Task: estimate the r2SCANh result for Ca<sub>15</sub>ScAsO<sub>48</sub>Se<sub>15</sub> (space group #1).
Answer: net magnetic moment μ 0.00 μB per atom

Task: estimate the r2SCAN meta-GGA result for Cs2Pt3Ge3 (space group Cmcm).
Answer: net magnetic moment μ 0.00 μB per atom

Task: estimate the HSE06 hybrid DFT result for Hf2Sn3O10 (space group Cmmm).
Answer: net magnetic moment μ 0.00 μB per atom

Q: What does r2SCAN meta-GGA give for AlFe<sub>7</sub>B<sub>6</sub> (space group #38) (remark: the magnetic order is undecided)?
A: The net magnetic moment μ is 0.79 μB per atom.

Task: estimate the r2SCAN meta-GGA result for CdNi<sub>2</sub>MnSb<sub>2</sub> (space group #122).
Answer: net magnetic moment μ 0.69 μB per atom

Q: What does r2SCAN meta-GGA give for ThGeTe (space group #139)?
A: The net magnetic moment μ is 0.00 μB per atom.

Q: What does r2SCAN meta-GGA give for Zr<sub>3</sub>TeO<sub>8</sub> (space group #1)?
A: The net magnetic moment μ is 0.00 μB per atom.

Q: What does r2SCAN meta-GGA give for PbZr<sub>3</sub>C<sub>2</sub> MAX phase?
A: The net magnetic moment μ is 0.00 μB per atom.

Q: What does r2SCAN+rVV10 give for NpB<sub>6</sub>O<sub>12</sub> (space group #15) (remark: the magnetic order is undecided)?
A: The net magnetic moment μ is 0.05 μB per atom.

Task: estimate the r2SCAN meta-GGA result for LaCl<sub>3</sub> (space group #63).
Answer: net magnetic moment μ 0.00 μB per atom

Q: What does r2SCAN meta-GGA give for Al<sub>5</sub>Ir<sub>3</sub>Os (space group #65)?
A: The net magnetic moment μ is 0.00 μB per atom.

Task: estimate the HSE06 hybrid DFT result for GaAcAs<sub>2</sub> (space group #62).
Answer: net magnetic moment μ 0.00 μB per atom